Calculated properties

When antifluorite K2Se in Fm-3m is calculated with GW (G₀W₀@PBE), the calculated band gap is 3.8 eV.

When TiAg in P4/nmm (same cell size and shape as TiCd) is calculated with DFT (PBEsol), the calculated band gap is 0.0 eV.

We ran HSE06+D3(BJ) on cubic strontium fluoride (at a pressure of 15 GPa) and found that its calculated band gap is 10.0 eV.

We ran PBE0 on lanthanum yttrium oxide in P3m1 (at a pressure of 3 GPa) and found that its calculated band gap is 6.4 eV.

When VTaN2 in Imm2 is calculated with DFT (PBEsol), the calculated band gap is 0.0 eV.

We ran GW (G₀W₀@PBE) on antifluorite sodium selenide in Fm-3m (+2% biaxial strain in (110), no Poisson relaxation) and found that its calculated band gap is 3.4 eV.

When OsSe2 in Pa-3 is calculated with DFT (PBE), the calculated band gap is 0.0 eV.

When Ga2AlP2Sb in I-4m2 is calculated with HSE06@PBE, the calculated band gap is 1.2 eV.